Computed values

DFT (PBE) gives PbSi6C7 in I-4m2 a volume of 11.5 Å³ per atom.
DFT-LDA gives MoTi6Sc in P-6m2 a volume of 16.4 Å³ per atom.